Calculated properties

Q: What does phonons alone in r2SCAN, at 300 K give for V₂B₃ [Cmcm, orthorhombic]?
A: The electron mean free path λ at 300 K (r2SCAN, with any SOC correction) is 8.6 nm and the phonon-limited electrical resistivity at 300 K (r2SCAN, including any spin-orbit correction) is 13.00 uOhm cm.

Task: estimate the phonons alone in r2SCAN, at 300 K result for MgZr₃ [Cmcm, orthorhombic].
Answer: electron mean free path λ at 300 K (r2SCAN, with any SOC correction) 1.1 nm and intrinsic (phonon-limited) resistivity ρ at 300 K 155.37 uOhm cm

Q: What does the Boltzmann equation for a metal (on r2SCAN's electron-phonon coupling, with PBEsol's spin-orbit correction) give for anti-Th3P4-type La₄Sb₃?
A: The electron mean free path λ at 300 K (r2SCAN, with any SOC correction) is 1.5 nm, the phonon-limited electrical resistivity at 300 K (r2SCAN, including any spin-orbit correction) is 194.07 uOhm cm, the ρ(300 K) for 8 nm × 8 nm wire (r2SCAN, SOC-corrected where applicable) is 224.6 uOhm cm, the electron Drude lifetime τ_D at T = 300 K from r2SCAN, with spin–orbit correction if any is 6.2 fs, the maximum-to-minimum directional resistivity ratio from r2SCAN with any spin-orbit coupling correction is 1.00 and the electrical resistivity due to phonon scattering at 300 K in the direction of highest conductivity (r²SCAN plus any spin-orbit coupling correction) is 194.07 uOhm cm.

Q: What does phonons alone in r2SCAN, at 300 K give for LaAg₁₀Zn₂ [Fmmm, orthorhombic]?
A: The electron mean free path λ at 300 K (r2SCAN, with any SOC correction) is 8.6 nm and the phonon-limited electrical resistivity at 300 K (r2SCAN, including any spin-orbit correction) is 19.85 uOhm cm.

Q: What does phonons alone in r2SCAN, at 300 K give for LaCu₂Si₂ [I4/mmm, tetragonal]?
A: The electron mean free path λ at 300 K (r2SCAN, with any SOC correction) is 12.6 nm and the phonon-limited electrical resistivity at 300 K (r2SCAN, including any spin-orbit correction) is 12.92 uOhm cm.

Task: estimate the phonons alone in r2SCAN, at 300 K result for ZnAl [R3̄m, rhombohedral].
Answer: electron mean free path λ at 300 K (r2SCAN, with any SOC correction) 17.4 nm and phonon-limited electrical resistivity at 300 K (r2SCAN, including any spin-orbit correction) 4.23 uOhm cm

Q: What does phonons alone in r2SCAN, at 300 K give for Mo7B3 [P63mc]?
A: The electron mean free path λ at 300 K (r2SCAN, with any SOC correction) is 1.5 nm and the intrinsic (phonon-limited) resistivity ρ at 300 K is 131.37 uOhm cm.

Q: What does phonons alone in r2SCAN, at 300 K give for Mg2RuGe [P63/mmc]?
A: The electron mean free path λ at 300 K (r2SCAN, with any SOC correction) is 3.6 nm and the phonon-limited electrical resistivity at 300 K (r2SCAN, including any spin-orbit correction) is 36.35 uOhm cm.

Task: estimate the the Boltzmann equation for a metal (on r2SCAN's electron-phonon coupling, with PBEsol's spin-orbit correction) result for SrSn₄ [Cmcm, orthorhombic].
Answer: electron mean free path λ at 300 K (r2SCAN, with any SOC correction) 3.3 nm, phonon-limited electrical resistivity at 300 K (r2SCAN, including any spin-orbit correction) 52.37 uOhm cm, ρ(300 K) for 8 nm × 8 nm wire (r2SCAN, SOC-corrected where applicable) 51.2 uOhm cm, τ_Drude(300 K) 3.77 fs, maximum-to-minimum directional resistivity ratio from r2SCAN with any spin-orbit coupling correction 1.85 and electrical resistivity due to phonon scattering at 300 K in the direction of highest conductivity (r²SCAN plus any spin-orbit coupling correction) 37.80 uOhm cm

Task: estimate the phonons alone in r2SCAN, at 300 K result for ScNi₄P₂ [P4₂/mnm, tetragonal].
Answer: electron mean free path λ at 300 K (r2SCAN, with any SOC correction) 4.0 nm and phonon-limited electrical resistivity at 300 K (r2SCAN, including any spin-orbit correction) 44.42 uOhm cm

Q: What does phonons alone in r2SCAN, at 300 K give for Sc₂Cu₃Si [P6₃/mmc, hexagonal]?
A: The electron mean free path λ at 300 K (r2SCAN, with any SOC correction) is 6.0 nm and the phonon-limited electrical resistivity at 300 K (r2SCAN, including any spin-orbit correction) is 35.54 uOhm cm.

Task: estimate the the Boltzmann equation for a metal (on r2SCAN's electron-phonon coupling, with PBEsol's spin-orbit correction) result for pyrite-type platinum dibismuthide.
Answer: electron mean free path λ at 300 K (r2SCAN, with any SOC correction) 19.0 nm, phonon-limited electrical resistivity at 300 K (r2SCAN, including any spin-orbit correction) 36.18 uOhm cm, ρ(300 K) for 8 nm × 8 nm wire (r2SCAN, SOC-corrected where applicable) 121.3 uOhm cm, τ_Drude(300 K) 31.3 fs, maximum-to-minimum directional resistivity ratio from r2SCAN with any spin-orbit coupling correction 1.00 and electrical resistivity due to phonon scattering at 300 K in the direction of highest conductivity (r²SCAN plus any spin-orbit coupling correction) 36.18 uOhm cm